{"formula": "InPbO3", "sg": "#162", "xc": "DFT-r2SCAN", "ΔHf [eV per atom]": -1.27}